Simulation summary

At the r2SCAN+rVV10 level, a C atom (bonded to 3 H and C; C-C 1.51 Å; one of 3 alike) of intact adsorbed Hf(OEt)4 on pristine Mo(110) (surface coverage 0.65 nm⁻²) shows a bond length C-H of 1.09 Å and a height above the adsorbate-free surface's top heavy atom of 4.5 Å.
At the r2SCAN+rVV10 level, a C atom (bonded to 3 H and C; one of 8 alike) of intact adsorbed Hf(OiPr)4 on monoclinic HfO2(-111) hydroxylated to 2.3 bridged and 2.3 terminal OH groups/nm² (surface coverage 0.57 nm⁻²) shows a bond length C-H of 1.09 Å, a bond length C-C of 1.52 Å and a height above the adsorbate-free surface's top heavy atom of 1.9 Å.
At the r2SCAN+rVV10 level, a C atom (in C2H5; bonded to 3 H and C) of the adsorbed product of the step Ge-H* + ZnEt2 → Ge-Et* + ZnHEt on (2×1)-reconstructed Ge(100) surface with each dimer atom capped by one H (surface coverage 0.78 nm⁻²) (remark: the product may have lower forms) shows a bond length C-H of 1.09 Å, a bond length C-C of 1.52 Å and a height above the adsorbate-free surface's top heavy atom of 1.9 Å.
At the r2SCAN+rVV10 level, a C atom (bonded to 2 H, C and Zn) of intact adsorbed ZnEt2 on bare amorphous Al2O3 substrate (surface coverage 0.90 nm⁻²) (remark: one small patch, and a learned potential made the glass; at best metastable, as a reacted form is lower; a bond of the surface opens) shows a bond length C-H of 1.10 Å, a bond length C-C of 1.53 Å, a bond length C-Zn of 1.98 Å and a height above the adsorbate-free surface's top heavy atom of 1.6 Å.